Relaxed structures from a DFT study of La on Hf's site next to W on Hf's site in HfZrO4 (Pc); polar orthorhombic phase, Hf and Zr in alternate (001) planes

They can include metastable forms, forms that only their symmetry keeps from distorting, and reference structures, such as a clean host or a free molecule. Many lattices were held, and may come from another functional. Learned potentials proposed many of the starting structures, and made any amorphous part.

A supercell with the defect (22 Hf, 1 La, 96 O, 1 W and 24 Zr atoms, charge -2, net moment 3 μB), relaxed in HSE06:
144
Lattice="-5.2731 -10.1022 5.0861 -5.25 5.0511 -10.1482 5.2808 -5.0511 -10.1641" pbc="T T T"
Zr -0.101 -1.237 -17.675
O -1.373 -4.87 -16.482
O -1.381 0.208 -16.403
O -0.676 -2.184 -15.852
Hf -2.415 -6.222 -15.22
Hf 0.22 -3.894 -15.226
Hf -2.427 -1.186 -15.204
O -3.834 -5.254 -13.963
O -1.183 -4.85 -13.957
O -3.809 -0.183 -13.967
O -1.18 0.186 -13.924
O 0.716 -2.855 -13.467
O -1.912 -7.246 -13.446
O -4.573 -2.897 -13.39
O -1.939 -2.164 -13.377
O -4.484 -7.896 -13.138
Zr -0.157 -6.229 -12.683
Zr -2.79 -3.878 -12.682
Zr 2.453 -3.903 -12.68
Zr -0.134 -1.19 -12.691
Zr -2.766 1.184 -12.669
Zr -2.761 -8.926 -12.642
Zr -5.433 -6.221 -12.646
O 1.028 -5.05 -11.556
O 3.687 -5.076 -11.513
O -4.024 -10.285 -11.351
O -1.378 -9.929 -11.411
O -4.065 -5.233 -11.387
O -1.494 -4.89 -11.402
O -4.017 -0.213 -11.42
O -1.386 0.182 -11.399
O -0.71 -7.237 -10.866
O -3.345 -2.865 -10.852
O 1.944 -2.832 -10.874
O -5.975 -2.208 -10.877
O -0.702 -2.2 -10.878
O -5.979 -7.22 -10.819
O -3.298 2.131 -10.817
O -3.296 -7.95 -10.742
Hf 0.224 -8.899 -10.164
Hf 0.191 -3.88 -10.153
Hf -2.426 -1.188 -10.159
Hf -2.449 -11.279 -10.141
Hf -5.085 -8.918 -10.127
Hf -2.456 -6.228 -10.125
Hf -5.081 -3.87 -10.134
Hf -5.053 1.129 -10.146
W 3.036 -6.384 -9.927
O -3.835 -10.28 -8.862
O -1.215 -9.891 -8.918
O 1.433 -5.277 -8.931
O -3.828 -5.229 -8.874
O -6.458 -4.874 -8.879
O -1.188 -4.862 -8.889
O -3.814 -0.216 -8.894
O -6.458 0.17 -8.881
O -1.183 0.168 -8.898
O 3.979 -4.995 -8.691
O -1.937 -12.288 -8.385
O -7.161 -2.193 -8.371
O -1.907 -2.186 -8.355
O 0.684 -7.958 -8.322
O -4.582 -7.912 -8.309
O -7.201 -7.219 -8.317
O -1.925 -7.188 -8.301
O -4.549 -2.88 -8.337
O 0.741 -2.879 -8.34
O -4.57 2.136 -8.34
O 3.314 -7.279 -8.085
Zr -0.184 -11.251 -7.668
Zr 2.451 -8.979 -7.579
Zr -2.795 -8.887 -7.625
Zr -5.418 -6.217 -7.588
Zr -0.124 -6.232 -7.627
Zr -8.044 -3.876 -7.603
Zr -2.769 -3.868 -7.607
Zr 2.475 -3.911 -7.621
Zr -5.406 -1.194 -7.601
Zr -0.133 -1.188 -7.62
Zr -2.776 1.178 -7.631
O -1.422 -9.777 -6.351
O -9.197 -5.366 -6.393
O -4.018 -0.183 -6.354
O -1.397 0.185 -6.353
O -4.042 -10.265 -6.323
O 1.21 -10.269 -6.344
O -4.02 -5.23 -6.326
O 1.239 -5.235 -6.341
O -6.633 -4.839 -6.318
O -1.388 -4.85 -6.338
O -0.795 -12.069 -5.927
O -8.499 -2.785 -5.882
O -3.357 -7.886 -5.777
O -5.982 -7.234 -5.787
O -0.686 -7.198 -5.757
O -3.332 -2.857 -5.811
O 1.921 -2.852 -5.801
O -5.919 -2.163 -5.769
O -0.697 -2.193 -5.817
O -3.356 2.205 -5.836
O 1.917 -7.931 -5.727
La 0.052 -13.933 -5.054
Hf -2.465 -11.22 -5.103
Hf -5.088 -8.908 -5.064
Hf 0.165 -8.918 -5.075
Hf -7.722 -6.22 -5.063
Hf -2.435 -6.212 -5.07
Hf -5.067 -3.868 -5.056
Hf 0.191 -3.872 -5.071
Hf -2.435 -1.176 -5.096
O -3.823 -0.197 -3.852
O -3.841 -10.277 -3.798
O -1.228 -9.914 -3.81
O -3.811 -5.218 -3.804
O -6.441 -4.882 -3.806
O -1.176 -4.88 -3.818
O -1.199 0.183 -3.836
O -9.027 -5.308 -3.7
O -1.862 -12.355 -3.362
O -1.904 -2.22 -3.351
O -4.561 -7.921 -3.263
O -7.166 -7.258 -3.262
O -1.938 -7.224 -3.265
O -4.555 -2.869 -3.259
O 0.716 -2.882 -3.271
Zr -2.799 -8.909 -2.528
Zr -5.418 -6.227 -2.523
Zr -0.157 -6.241 -2.547
Zr -2.782 -3.832 -2.505
Zr -0.184 -1.194 -2.543
O -4.053 -10.279 -1.262
O -4.039 -5.232 -1.257
O -1.402 -4.897 -1.263
O -1.442 -9.92 -1.247
O -0.669 -2.278 -0.757
O -3.362 -7.901 -0.718
O -5.988 -7.241 -0.708
O -3.338 -2.857 -0.727
Hf -2.473 -11.282 0.025
Hf -5.097 -8.923 0.011
Hf -2.449 -6.231 0.001
O -3.853 -10.266 1.238
O -3.844 -5.245 1.245
O -4.581 -7.925 1.821
